DFT results

LAK run on PtCu2Al3 [P-3m1] finished: volume = 13.7 Å3/atom
SevenNet-0 (machine-learned potential) run on LuNi4Cu3O12 [Im-3] finished: volume = 9.7 Å3/atom